compound	space group	system	method	remark	result
Ba5Sb3F	I4/mcm	electrons	r²SCAN + SOC	The undoped crystal's own electrons and holes change the coefficient by 10 μV/K or more up to 10¹⁸ per cm³ at 900 K, and the second set's often at heavier doping and lower temperature too. Those values hang on the gap, and on giving electrons and holes the same relaxation time. r2SCAN usually makes a gap too narrow. HSE06 gives these bands a gap of 0.95 eV	Seebeck coefficient S at T = 600 K and doping concentration 1e+18 cm⁻³ -582 μV K⁻¹; Seebeck coefficient S at T = 600 K and doping concentration 1e+19 cm⁻³ -389 μV K⁻¹; Seebeck coefficient S at T = 600 K and doping concentration 1e+20 cm⁻³ -217 μV K⁻¹; Seebeck coefficient S at T = 600 K and doping concentration 1e+21 cm⁻³ -67 μV K⁻¹
Y2Zr2N3	C2/m	-	DFT-r2SCAN	-	average volume per atom 15.5 Å3/atom
germanium antimonide	C2/m	at T = 600 K	r²SCAN+rVV10	-	lattice thermal conductivity along the a axis within a single 100 nm grain 1.1 W/m-K; lattice thermal conductivity along the b axis within a single 100 nm grain 4.1 W/m-K; κL along c in a single 100 nm grain 1.3 W/m-K
MoLaN3	R3c	-	r²SCAN + SOC	The undoped crystal's own electrons and holes change the coefficient by 10 μV/K or more up to 10¹⁸ per cm³ at 900 K, and the second set's often at heavier doping and lower temperature too. Those values hang on the gap, and on giving electrons and holes the same relaxation time. r2SCAN usually makes a gap too narrow. HSE06 gives these bands a gap of 1.91 eV	thermoelectric power of the undoped crystal at 900 K with density-of-states scattering -104 μV K⁻¹
thorium hexaboride	Pm-3m	electrons	r²SCAN + SOC	The undoped crystal's own electrons and holes change the coefficient by 10 μV/K or more up to 10²¹ per cm³ at 300 K, up to 10²¹ at 600 K and up to 10²¹ at 900 K, and the second set's often at heavier doping and lower temperature too. Those values hang on the overlap, and on giving electrons and holes the same relaxation time. r2SCAN can close a real gap	Seebeck coefficient S at T = 900 K and doping concentration 1e+18 cm⁻³ -3 μV K⁻¹; Seebeck coefficient S at T = 900 K and doping concentration 1e+19 cm⁻³ -3 μV K⁻¹; Seebeck coefficient S at T = 900 K and doping concentration 1e+20 cm⁻³ -3 μV K⁻¹; Seebeck coefficient S at T = 900 K and doping concentration 1e+21 cm⁻³ -2 μV K⁻¹
zircon-type scandium orthoarsenate	-	-	DFT-r2SCAN	-	electron Fröhlich coupling constant 1.93; polaron binding energy for electrons 145 meV; polaronic electron mass 0.84 m₀; valence-band Fröhlich constant 4.48; h⁺ polaron binding energy 349 meV; average ħω_LO 73 meV
CoMgGe	P4/nmm	-	DFT-r2SCAN	-	% change in a per 1% change in cell volume 0.34; percentage change in lattice constant c for a volume change of 1% 0.31
CaFe2P4O14	P-1	at T = 300 K	r²SCAN+U	-	lattice thermal conductivity 2.6 W/m-K; isotopically pure lattice thermal conductivity 2.6 W/m-K; κph with boundary scattering for 100 nm grains 2.2 W/m-K; thermal diffusivity α (lattice only) 1.2 mm²/s; isochoric volumetric heat capacity 2.24 MJ/(m³ K); heat-capacity-weighted mean anharmonic linewidth relative to frequency (%) 3.0